Computed values

| Crystal | Case | Functional | Remark | XPS chemical shift ΔEb of the In 3d level relative to its mean in the defect-free film [eV] |
|---|---|---|---|---|
| am-InGaZnO4 | In atom (with a share of the trapped electrons; neighbours O at 2.10, 2.24 and 2.30 Å; nearest metal In at 2.99 Å; 3.11 Å from the defect) at interstitial H (charge -1; as a hydroxyl; nearest metals Zn at 2.4 Å, Ga at 2.4 Å, Zn at 2.7 Å, In at 3.1 Å and In at 3.3 Å) | HSE06 ΔSCF on r²SCAN geometries | not checked against measurements; a learned potential made the glass; metals trap two of the electrons, and in HSE06 such forms are almost never as stable as charge +1; includes a lasting rearrangement of the glass; without the cell's charged background, about 0.2 eV higher per unit of positive charge | 0.36 |